- LiZrNiIn (space group F4̄3m, #216), neutral Ni on the In site, 32-atom cell, chemical potentials of the pure elements: r2SCAN formation energy 2.68 eV
- Sc₄Ga₂CN (space group P3̄m1, #164), neutral Ga on the Sc site (next to 3 C), 32-atom cell, chemical potentials of the pure elements: SG4 (remark: doubtful: it includes the strain energy of another functional's geometry) formation energy 1.69 eV